Crystal & Space group & Case & Functional & Remark & E_step per period along the step [meV] & Ledge energy per unit length [meV/Å] \\
\hline
cubic nickel (Ni) & Fm-3m, cubic & ledge along [010] on the (100)-oriented surface, no reconstruction, monolayer-high, from the (301) vicinal surface with 5.2 Å wide terraces & RPBE on rescaled PBEsol geometries & the same calculation in r2SCAN+rVV10 missed its lab check & 312 & 87.9 \\